hydroxylated monoclinic HfO2(001), with 7.6 bridging OH per nm², C atom (bonded to O and 2 C) of intact adsorbed hexafluoroacetylacetone (enol), coverage 0.95 per nm² / r2SCAN ΔSCF on r2SCAN+rVV10 geometries (remark: its lab check passed, but had no case like this; at best metastable, as a reacted form is lower) / core-level C 1s binding energy (from the vacuum level of the adsorbate-free surface, calibrated to one measured line): 291.80 eV